Simulation summary

monoclinic Zn2As2O7 in #15 by r2SCAN+rVV10 → V/N 12.1 Å³/atom
AgPS3 in C2/m by r2SCAN+rVV10 → equilibrium crystal shape (ECS) elongation 1.41, flatness of the equilibrium crystal shape 1.47, Wulff area ratio A_{hkl}/A_total for the dominant form 65 %, ⟨γ⟩_Wulff 0.24 J m-2, formation energy E_f of 5 nm NPs -0.191 eV per atom, Wulff crystal sphericity 0.81